r2SCAN meta-GGA predicts that H$_{3}$Tb (Pm$\bar{3}$n, no. 223) has a V/N of 9 Å³ per atom.
r2SCAN meta-GGA gives NaLiCuOF2 (P-1) a min(E$_{non}$-FM) − E$_{FM}$ of -53 meV per magnetic atom.
HSE06 hybrid DFT gives AgGaSe$_{3}$Zn (Cm, no. 8) a calculated band gap of 1.1 eV.
r2SCAN meta-GGA predicts that HfTe (P4/nmm, no. 129) has a density of 9.85 g/cc, an energy of cohesion of 5.10 eV/atom and a N(E$_{F}$) of 0.599 per eV per atom.
r2SCAN+rVV10 predicts that AsNbS$_{5}$ (P1, no. 1) has a V/N of 22 Å³ per atom.
r2SCAN meta-GGA predicts that Ba2AgTaO5 (R3) has a density of 7.09 g/cc, a decomposition energy (negative if stable) of 46 meV/atom and an energy of cohesion of 5.92 eV/atom.
r2SCAN meta-GGA gives Co$_{4}$Mn$_{2}$PSi(112) (P4/mmm, no. 123) a workfunction of 4.5 eV.
r2SCAN meta-GGA gives BeCl$_{4}$Li$_{2}$ (Fddd, no. 70) a shear modulus μ of 4 GPa and a Young's modulus (Y) of 11 GPa.
r2SCAN+rVV10 predicts that SrHgSn (F-43m) has a compression modulus of 44 GPa.
r2SCAN+rVV10 gives AgCuO$_{4}$Y$_{2}$ (P$\bar{6}$m2, no. 187) a V/N of 16 Å³ per atom.
HSE06 hybrid DFT predicts that Cu$_{2}$F$_{10}$Na$_{4}$Ni (P2$_{1}$, no. 4) has a calculated direct band gap of 3.80 eV.
r2SCAN+U predicts that CuO$_{6}$Os$_{2}$ (P4$_{2}$/mnm, no. 136) has a density of 9.41 g/cc, a decomposition energy (negative if stable) of -15 meV/atom and a N(E$_{F}$) of 0.31 per eV per atom.